According to hybrid DFT (HSE06), Zr2Ag3PdSn2 (space group Pn-3m) (remark: doubtful: the cell and its end members may not have kept one structure) has a mixing enthalpy with respect to Fm-3m ZrPd2Sn and Fm-3m ZrAg2Sn of -9.429 meV per atom.
At the SCAN level, ZrAgPdSn (space group F-43m) (remark: doubtful: it includes the strain energy of another functional's geometry) shows a mixing enthalpy with respect to Fm-3m ZrPd2Sn and Fm-3m ZrAg2Sn of -36.61 meV per atom.
According to optB88-vdW, Zr4Ag3Pd5Sn4 (space group P-43m) (remark: doubtful: it includes the strain energy of another functional's geometry) has a mixing enthalpy with respect to Fm-3m ZrPd2Sn and Fm-3m ZrAg2Sn of -23.78 meV per atom.